With HSE06, we obtain for the beryllium-boron pair ($\mathrm{Be_{Si}}$–$\mathrm{B_{C}}$) in 4H-SiC (4H polytype, charge -2, spin 1/2, on the hexagonal site of Si and the quasi-cubic site of C, about Cs symmetry, nucleus: Si with 3 C at 1.89 to 1.91 Å and 1 B at 1.91 Å, 1.91 Å from the atom with the most spin) (remark: the isotropic part lacks core polarization) a principal ²⁹Si hyperfine value (smallest in size) of 20.2 MHz, a principal ²⁹Si hyperfine value (middle in size) of 22.8 MHz and a principal ²⁹Si hyperfine value (largest in size) of 25.3 MHz.